DFT results

r2SCAN+rVV10 predicts that Sr4AuN2 (No. 63) has a n(Au 5d) per atom summed over filled states of 9.9, a DOS-weighted average of E − EF over occupied Au 5d states of -4.98 eV, a n(N 2p) per atom summed over filled states of 4.8 and a DOS-weighted average of E − EF over occupied N 2p states of -1.52 eV.

r2SCAN meta-GGA gives La5Ag2Si2 (Cmce) a n(La 5d) per atom summed over filled states of 2.2, a DOS-weighted average of E − EF over occupied La 5d states of -1.53 eV, a n(La 4f) per atom summed over filled states of 0.1, a DOS-weighted average of E − EF over occupied La 4f states of -1.35 eV, a n(Ag 4d) per atom summed over filled states of 9.7 and a DOS-weighted average of E − EF over occupied Ag 4d states of -5.09 eV.

r2SCAN meta-GGA predicts that Mg3Ni4Sn2 (No. 164) has a n(Ni 3d) per atom summed over filled states of 9.1, a DOS-weighted average of E − EF over occupied Ni 3d states of -1.71 eV, a n(Sn 5s) per atom summed over filled states of 1.5, a DOS-weighted average of E − EF over occupied Sn 5s states of -8.37 eV, a n(Sn 5p) per atom summed over filled states of 3.6 and a DOS-weighted average of E − EF over occupied Sn 5p states of -3.88 eV.

r2SCAN+rVV10 predicts that K3UTe4 (P2/c) has a n(K 3p) per atom summed over filled states of 6.0, a K 3p-band center vs. VBM (occupied states) of -13.28 eV, a n(U 6d) per atom summed over filled states of 2.6, a n(U 5f) per atom summed over filled states of 2.9, a U 5f-band center vs. VBM (occupied states) of -0.51 eV and a n(Te 5s) per atom summed over filled states of 1.7.

r2SCAN meta-GGA predicts that Sc3Ga5O12 (No. 230) has a n(O 2p) per atom summed over filled states of 5.0 and an O 2p-band center vs. VBM (occupied states) of -2.08 eV.

r2SCAN+rVV10 gives K3CeP2S8 (No. 14) a n(S 3p) per atom summed over filled states of 4.7 and a S 3p-band center vs. VBM (occupied states) of -3.14 eV.

r2SCAN+rVV10 predicts that Tl3TeBr7 (Cm) has a n(Tl 6s) per atom summed over filled states of 1.9, a Tl 6s-band center vs. VBM (occupied states) of -3.47 eV, a n(Tl 6p) per atom summed over filled states of 0.8, a n(Te 5s) per atom summed over filled states of 2.0, a Te 5s-band center vs. VBM (occupied states) of -11.11 eV and a n(Te 5p) per atom summed over filled states of 2.8.

r2SCAN meta-GGA predicts that Hf3Ni3Bi4 (I-43d) has a n(Bi 6p) per atom summed over filled states of 3.6 and a Bi 6p-band center vs. VBM (occupied states) of -3.38 eV.

r2SCAN+U gives NiSn3F9 (Cc) a n(Ni 3d) per atom summed over filled states of 8.1, a Ni 3d-band center vs. VBM (occupied states) of -3.36 eV, a n(Sn 5s) per atom summed over filled states of 1.6, a Sn 5s-band center vs. VBM (occupied states) of -3.79 eV, a n(Sn 5p) per atom summed over filled states of 0.8 and a Sn 5p-band center vs. VBM (occupied states) of -4.27 eV.

r2SCAN meta-GGA gives Cs3AgCa2F9 (No. 12) a n(Cs 5p) per atom summed over filled states of 5.9, a Cs 5p-band center vs. VBM (occupied states) of -5.94 eV, a n(Ag 4d) per atom summed over filled states of 9.3, an Ag 4d-band center vs. VBM (occupied states) of -2.45 eV, a n(F 2p) per atom summed over filled states of 5.8 and a F 2p-band center vs. VBM (occupied states) of -2.43 eV.

r2SCAN meta-GGA predicts that Ru2AlSn (No. 225) has a n(Sn 5p) per atom summed over filled states of 2.4 and a DOS-weighted average of E − EF over occupied Sn 5p states of -4.35 eV.

r2SCAN meta-GGA predicts that Sr2Ni5Ge4 (No. 69) has a n(Ni 3d) per atom summed over filled states of 8.9, a DOS-weighted average of E − EF over occupied Ni 3d states of -2.05 eV, a n(Ge 4s) per atom summed over filled states of 1.6, a DOS-weighted average of E − EF over occupied Ge 4s states of -9.16 eV, a n(Ge 4p) per atom summed over filled states of 3.2 and a DOS-weighted average of E − EF over occupied Ge 4p states of -3.49 eV.

r2SCAN meta-GGA predicts that Cu5Zn7 (No. 12) has a n(Cu 3d) per atom summed over filled states of 9.8, a DOS-weighted average of E − EF over occupied Cu 3d states of -3.32 eV, a n(Zn 3d) per atom summed over filled states of 10 and a DOS-weighted average of E − EF over occupied Zn 3d states of -7.89 eV.

r2SCAN meta-GGA gives Ti3Ni2Pd2As4 (No. 6) a n(Ti 3d) per atom summed over filled states of 2.9, a DOS-weighted average of E − EF over occupied Ti 3d states of -2.34 eV, a n(Ni 3d) per atom summed over filled states of 8.9, a DOS-weighted average of E − EF over occupied Ni 3d states of -2.21 eV, a n(Pd 4d) per atom summed over filled states of 9.2 and a DOS-weighted average of E − EF over occupied Pd 4d states of -3.84 eV.

r2SCAN meta-GGA predicts that CsBe2(BO3)F2 (No. 155) has a n(Cs 5p) per atom summed over filled states of 5.9, a Cs 5p-band center vs. VBM (occupied states) of -5.06 eV, a n(B 2p) per atom summed over filled states of 1.1, a B 2p-band center vs. VBM (occupied states) of -3.95 eV, a n(O 2p) per atom summed over filled states of 5.0 and an O 2p-band center vs. VBM (occupied states) of -2.58 eV.

r2SCAN+rVV10 gives CuN4S4Cl2 (Pnma) a n(Cl 3p) per atom summed over filled states of 5.5 and a Cl 3p-band center vs. VBM (occupied states) of -2.63 eV.

r2SCAN meta-GGA gives Ta2NiRh5 (No. 55) a n(Ta 5d) per atom summed over filled states of 3.8, a DOS-weighted average of E − EF over occupied Ta 5d states of -3.44 eV, a n(Ni 3d) per atom summed over filled states of 8.8, a DOS-weighted average of E − EF over occupied Ni 3d states of -2.00 eV, a n(Rh 4d) per atom summed over filled states of 8.2 and a DOS-weighted average of E − EF over occupied Rh 4d states of -3.13 eV.

r2SCAN meta-GGA predicts that RbZn4SbO7 (No. 186) has a n(Rb 4p) per atom summed over filled states of 6.0, a Rb 4p-band center vs. VBM (occupied states) of -8.86 eV, a n(Zn 3d) per atom summed over filled states of 9.9, a Zn 3d-band center vs. VBM (occupied states) of -4.40 eV, a n(Sb 5s) per atom summed over filled states of 0.7 and a Sb 5s-band center vs. VBM (occupied states) of -8.28 eV.

r2SCAN meta-GGA predicts that Li2EuSiO4 (P3121) has a n(O 2p) per atom summed over filled states of 5.1 and an O 2p-band center vs. VBM (occupied states) of -6.44 eV.

r2SCAN meta-GGA gives La2Ni5Pt5 (Pmmm) a n(Pt 5d) per atom summed over filled states of 9.0 and a DOS-weighted average of E − EF over occupied Pt 5d states of -3.32 eV.

r2SCAN meta-GGA predicts that Ca8CuN2 (No. 12) has a n(Cu 3d) per atom summed over filled states of 9.9, a DOS-weighted average of E − EF over occupied Cu 3d states of -3.06 eV, a n(N 2p) per atom summed over filled states of 4.9 and a DOS-weighted average of E − EF over occupied N 2p states of -2.68 eV.

r2SCAN meta-GGA gives SrIr3Cu2 (No. 191) a n(Ir 5d) per atom summed over filled states of 8.1, a DOS-weighted average of E − EF over occupied Ir 5d states of -2.70 eV, a n(Cu 3d) per atom summed over filled states of 9.7 and a DOS-weighted average of E − EF over occupied Cu 3d states of -3.03 eV.

r2SCAN+U gives NH4MoO3(IO3) (Pna21) a n(N 2p) per atom summed over filled states of 4.2, a N 2p-band center vs. VBM (occupied states) of -6.98 eV, a n(H 1s) per atom summed over filled states of 0.4, a H 1s-band center vs. VBM (occupied states) of -7.00 eV, a n(Mo 4d) per atom summed over filled states of 3.3 and a Mo 4d-band center vs. VBM (occupied states) of -3.80 eV.

r2SCAN meta-GGA predicts that VRhPtZn (No. 99) has a n(Zn 3d) per atom summed over filled states of 10 and a DOS-weighted average of E − EF over occupied Zn 3d states of -7.38 eV.